DFT results

CdZnO2 (P3m1); r2SCAN+rVV10 (remark: doubtful: it includes the strain energy of another functional's geometry); ΔE referenced to Cm (form 1): 18.28 meV per atom